Simulation summary

| crystal | case | functional | remark | result |
|---|---|---|---|---|
| adsorbate-free Si(100)-p(2×2), buckled dimers | etch step (*Si)2(*SiBr)SiBr → the surface without it + SiBr2(g) (SiBr2 leaving, with its neighbour's Br; once the site has reacted with 1 Br2), simulation cell with a 1.18 nm² cross-section parallel to the surface | RPBE//r2SCAN+rVV10 | r2SCAN+rVV10 missed its lab check on barriers; a higher saddle may lie on the way; for the first to leave a perfect terrace; it's only for a move to another site; the saddle covers only part of the step; the saddle may be that of another motion | activation energy 2.73 eV; barrier for the reverse step, starting from the adsorbed products 0.38 eV; overall activation barrier including product desorption (maximum energy increase from any state to a subsequent one) 4.22 eV |
| hydroxyl-terminated monoclinic-phase HfO2(001) carrying 7.6 bridging OH groups per nm² | etch step *Hf + *OH + HF(g) + H2O(g) → *Hf-F + H2O(g) + H2O(g) (HF turning OH into H2O, with H2O as the proton's relay), simulation cell with a 1.06 nm² cross-section parallel to the surface | RPBE//r2SCAN+rVV10 | not checked against measurements; a lower path may exist; the barrier may be largely the molecule's release from another site | activation barrier relative to the adsorbed state -0.06 eV; apparent activation barrier relative to the separated reactants -0.58 eV; barrier for the reverse step, starting from the adsorbed products 0.31 eV |
| non-crystalline SiO2 with 4.1 surface OH groups per square nanometer | reaction O-H* + MoO2Br2 → O-MoOBr2(OH)*, cell footprint 1.45 nm² | rev-vdW-DF2//r2SCAN+rVV10 | r2SCAN+rVV10 missed its lab check on barriers; one patch of a glass that a learned potential made; the slab has a lower form | activation energy from the adsorbed state 0.65 eV; ΔETS (vs. separated reactants) -0.18 eV |
| H-terminated Si(001)-(2×1) except at the reaction site | reaction SiH4(g) → SiH3* + H* (dissociative adsorption) at the two atoms of one dimer (bare Ge and bare Ge), cell cross-section 2.36 nm² parallel to the surface | r2SCAN+rVV10 | this method missed its lab check on barriers | activation barrier relative to the adsorbed state 0.48 eV; relative energy of the transition state (zero = separated reactants) 0.18 eV; Ea,rev 2.00 eV; effective energy barrier (largest climb from any state to any later state on the path) 0.48 eV |
| (0001) surface of β-Si3N4 terminated by NH2 (6.0 nm⁻²) and NH (6.0 nm⁻²) | etch step (*N)2(*NH)Si(CH3) + H2O(g) → (*N)2Si(CH3)(OH)···*NH2 (H2O adding across the Si-N back bond (to *NH)), computational cell spanning 1.50 nm² in the surface plane | HSE06-D3(BJ)//r2SCAN+rVV10 | r2SCAN+rVV10 missed its lab check on barriers | activation barrier relative to the adsorbed reactants 2.20 eV; transition state energy ETS referenced to the free reactants 1.71 eV; Ea,rev 0.51 eV |